DFT results

compound & case & theory & Sb-O Wiberg bond order (bond to the leaving group) & intrinsic atomic orbital charge on the central Sb [e] & intrinsic atomic orbital charge on the leaving O [e] \\
\hline
first intermediate in the aqueous cleavage of the Sb-O bond of Sb(OH)2-OSb(OH)2 (a cluster model of the native oxide of a III-V compound of Sb) by acid hydrolysis with H3O⁺ & 3 further explicit waters, etchant at 1 mol/L, associative path; at this point: adduct & ωB97M-V/SMD//B3LYP-D4 & 0.68 & 1.62 & -0.98 \\
second transition state in the aqueous cleavage of the Sb-O bond of Sb(OH)2-OSb(OH)2 (a cluster model of the native oxide of a III-V compound of Sb) by water & 3 further explicit waters, in pure water, associative path; at this point: H transfer & ωB97M-V/SMD//B3LYP-D4 & 0.48 & 1.58 & -1.03 \\